First-principles data

RbY2InSe4 in P-6m2, hexagonal was studied in r²SCAN+rVV10, where its mn* parallel to the (001) plane equals 0.51 mₑ and its effective mass of electrons along the crystallographic c axis equals 12 mₑ. Within r2SCAN, Au4AlSn5 in C2/m, monoclinic is found to have an ε′(633 nm) of -16 and a dielectric loss factor ε″ at 633 nm wavelength of 23. HfTaNb3 in Cmcm, orthorhombic was studied in r2SCAN, where its ρ × λ (worst axis) equals 10.1 ×10⁻¹⁶ Ω m². Ni2CuAl2 in C2/c, monoclinic was studied in r2SCAN, where its mean Bader atomic volume of nickel equals 16.1 Å³, its mean Bader atomic volume of copper equals 14.2 Å³ and its mean Bader atomic volume of aluminum equals 6.4 Å³. Sc2CoIr in Fm-3m, cubic was studied in r2SCAN, where its ΔEf equals -0.76 eV atom⁻¹. CsTlAs in C2/m was studied in r²SCAN+rVV10, where its occupied As 4s band centre relative to the VBM equals -10.36 eV, its 4p orbital population per As atom (occupied states) equals 3.7 and its occupied As 4p band centre relative to the VBM equals -2.42 eV. CaSiAs2 in I-42d was studied in HSE06, where its theoretical band-gap energy equals 1.55 eV. CsSrBr2Cl in P4/mbm, tetragonal was studied in r²SCAN+rVV10 shifted to the HSE06 gap, where its E_onset (direct absorption, α = 1/μm) equals 5.97 eV, its theoretical offset of the absorption onset above the band gap equals 0.09 eV, its E_onset (direct absorption, α = 10/μm) equals 6.83 eV, its linear absorption coefficient (direct transitions, 589 nm) equals 0.00 per μm and its theoretical maximum power conversion efficiency of a 0.5 μm thick solar cell from direct absorption equals 0.0 %. Ag2Zn3Al2 in C2/m, monoclinic was studied in r2SCAN, where its 4d orbital population per Ag atom (occupied states) equals 9.8, its band center ε_4d − EF of occupied Ag states equals -5.46 eV, its 3d orbital population per Zn atom (occupied states) equals 10, its band center ε_3d − EF of occupied Zn states equals -7.92 eV, its 3p orbital population per Al atom (occupied states) equals 2.9 and its band center ε_3p − EF of occupied Al states equals -4.21 eV. 1T-LiTiS2 in P-3m1, trigonal was studied in HSE06, where its theoretical band-gap energy equals 0.88 eV. Within r²SCAN+U, Mg6MnVO8 in P4/mmm, tetragonal is found to have a K0 of 168 GPa. LaBiO3 in P21/m, monoclinic was studied in r2SCAN, where its E(VB) − E(VB−1) equals 0.02 eV.